DFT results

crystal & case & method & remark & result \\
\hline
amorphous SiO$_2$ surface bearing 4.1 OH groups per nm² & reaction O-H* + SiMe3(NHSiMe3) → O-SiMe3* + SiMe3(NH2) (SiMe3(NHSiMe3) = hexamethyldisilazane), 1.45 nm² cell, gas at 10 Pa & transition-state theory on optB88-vdW//r²SCAN+rVV10 & r2SCAN+rVV10 missed its lab check on sticking probabilities; one patch of a glass that a learned potential made; the reference surface relaxed to a lower form; the slab has a lower form & Arrhenius activation energy at 250 °C, relative to the adsorbed state 0.58 eV; lg(k/s⁻¹) for the reaction starting from the adsorbed state, 250 °C 5.8; log10 of the backward rate constant (s⁻¹) at 250 °C 3.6; lg of the reactive collision probability at the surface at 250 °C -0.6 \\
bare Ru(0001) & reaction Ru(EtCp)2 → C14H17Ru* + H* (by C-H scission; Ru(EtCp)2 = bis(ethylcyclopentadienyl)ruthenium) at a full inhibitor layer of butylamine (bound by BuNH2 → C4H10N* + ½ H2; 2.5 per nm²), less one molecule per cell,, 1.57 nm² cell, gas at 10 Pa & transition-state theory on rev-vdW-DF2//r²SCAN+rVV10 & not checked against measurements; a higher saddle may lie on the way; an unconfirmed saddle; the inhibitors move aside, over an unknown barrier; with estimated vibrations & Arrhenius activation energy at 250 °C, relative to the adsorbed state 0.13 eV; lg(k/s⁻¹) for the reaction starting from the adsorbed state, 250 °C 11.8; log10 of the backward rate constant (s⁻¹) at 250 °C -0.1; lg of the reactive collision probability at the surface at 250 °C 0.0 \\
bare W(110) & reaction Mo(PhEt)2 → C16H19Mo* + H* (by C-H scission; Mo(PhEt)2 = bis(ethylbenzene)molybdenum) at a full inhibitor layer of bis(dimethylamino)dimethylsilane (bound by SiMe2(NMe2)2 → SiC4H12N* + C2H6N*; 1.3 per nm²), 1.48 nm² cell, gas at 10 Pa & transition-state theory on r²SCAN+rVV10 & not checked against measurements; the inhibitors move aside, over an unknown barrier; with estimated vibrations & Arrhenius activation energy at 250 °C, relative to the adsorbed state 0.96 eV; log10 of the forward prefactor in s⁻¹ at 250 °C, with the adsorbed state as the initial state 11.6; lg(k/s⁻¹) for the reaction starting from the adsorbed state, 250 °C 2.4; log10 of the backward rate constant (s⁻¹) at 250 °C -0.8 \\
amorphous HfO$_2$ surface bearing 6.7 OH groups per nm² & reaction O-H* + SnCl4 → O-SnCl3* + HCl, 1.19 nm² cell, gas at 10 Pa & transition-state theory on HSE06-D3(BJ)//r²SCAN+rVV10 & r2SCAN+rVV10 missed its lab check on sticking probabilities; a lower path may exist; one patch of a glass that a learned potential made; the saddle may be that of another motion & Arrhenius activation energy at 250 °C, relative to the adsorbed state 1.48 eV; lg(k/s⁻¹) for the reaction starting from the adsorbed state, 250 °C -0.6; log10 of the backward rate constant (s⁻¹) at 250 °C 12.6; lg of the reactive collision probability at the surface at 250 °C 0.0 \\
NH$_2$/NH-terminated amorphous Si$_3$N$_4$ (4.3 NH$_2$/nm², 4.3 NH/nm²) & reaction NH2* + tBuCOOH → O2CtBu* + NH3 (tBuCOOH = pivalic acid), 1.16 nm² cell, gas at 10 Pa & transition-state theory on r²SCAN+rVV10 & this method missed its lab check on sticking probabilities; its edge-sharing tetrahedra may be unusually reactive; one patch of a glass that a learned potential made; the slab has a lower form & Arrhenius activation energy at 250 °C, relative to the adsorbed state 0.85 eV; log10 of the forward prefactor in s⁻¹ at 250 °C, with the adsorbed state as the initial state 13.1; lg(k/s⁻¹) for the reaction starting from the adsorbed state, 250 °C 4.9; log10 of the backward rate constant (s⁻¹) at 250 °C 6.1; lg of the reactive collision probability at the surface at 250 °C -3.2 \\
O-terminated TiN(111) with 1 ML O on the sites of the next N layer and H on 1/3 of the O atoms & reaction O-H* + butanal → O-(butanal·H)*, 0.93 nm² cell, gas at 10 Pa & transition-state theory on optB88-vdW//r²SCAN+rVV10 & r2SCAN+rVV10 missed its lab check on sticking probabilities & Arrhenius activation energy at 250 °C, relative to the adsorbed state 0.35 eV; lg(k/s⁻¹) for the reaction starting from the adsorbed state, 250 °C 8.2; log10 of the backward rate constant (s⁻¹) at 250 °C 10.7; log10(forward TOF / s⁻¹) at 250 °C, without the back reaction 2.4 \\
clean Pt(111) & reaction Hf(NEtMe)4 → C12H31HfN4* + H* (by C-H scission; Hf(NEtMe)4 = tetrakis(ethylmethylamido)hafnium), 1.07 nm² cell, gas at 10 Pa & transition-state theory on rev-vdW-DF2//r²SCAN+rVV10 & this method missed its lab check on sticking probabilities; crowded by its periodic images; its electronic state is in doubt; with estimated vibrations & Arrhenius activation energy at 250 °C, relative to the adsorbed state 0.59 eV; lg(k/s⁻¹) for the reaction starting from the adsorbed state, 250 °C 7.4; log10 of the backward rate constant (s⁻¹) at 250 °C 6.5; lg of the reactive collision probability at the surface at 250 °C 0.0 \\
amorphous Al$_2$O$_3$ surface bearing 7.2 OH groups per nm² & reaction Mo(CO)6 → Mo(CO)5* + CO at a full inhibitor layer of bis(dimethylamino)dimethylsilane (bound by SiMe2(NMe2)2 + H* → SiC4H12N* + C2H7N; 1.8 per nm²), 1.11 nm² cell, gas at 10 Pa & transition-state theory on rev-vdW-DF2//r²SCAN+rVV10 & not checked against measurements; one patch of a glass that a learned potential made; the slab has a lower form; with estimated vibrations & Arrhenius activation energy at 250 °C, relative to the adsorbed state 1.60 eV; lg(k/s⁻¹) for the reaction starting from the adsorbed state, 250 °C -3.8; log10 of the backward rate constant (s⁻¹) at 250 °C 7.2; lg of the reactive collision probability at the surface at 250 °C -17.1 \\
clean Cu(111) & reaction Hf(NMe2)4 → C8H23HfN4* + H* (by C-H scission; Hf(NMe2)4 = tetrakis(dimethylamido)hafnium) at a full inhibitor layer of diethyl sulfide (bound by Et2S → C4H9S* + ½ H2; 2.7 per nm²), less one molecule per cell,, 1.48 nm² cell, gas at 10 Pa & transition-state theory on optB88-vdW//r²SCAN+rVV10 & not checked against measurements; with estimated vibrations & Arrhenius activation energy at 250 °C, relative to the adsorbed state 1.18 eV; lg(k/s⁻¹) for the reaction starting from the adsorbed state, 250 °C -1.5; log10 of the backward rate constant (s⁻¹) at 250 °C 8.1; lg of the reactive collision probability at the surface at 250 °C -10.2 \\
bare Mo(110) & reaction MoCl5 → MoCl5* (between the inhibitors) at a full inhibitor layer of butanal (bound by butanal → C4H7O* + ½ H2; 5.9 per nm²), 1.54 nm² cell, gas at 10 Pa & transition-state theory on rev-vdW-DF2//r²SCAN+rVV10 & not checked against measurements; each molecule is taken to wait as the bound ion; from a constrained structure, not a true saddle; the adsorbed precursor is ionized, so this holds only at about one per cell; the inhibitors move aside, over an unknown barrier; the top may be a constrained point on the way into the layer; with estimated vibrations & Arrhenius activation energy at 400 °C, relative to the adsorbed state 1.28 eV; lg(k/s⁻¹) for the reaction starting from the adsorbed state, 400 °C 2.6; log10(forward TOF / s⁻¹) at 400 °C, without the back reaction -1.3 \\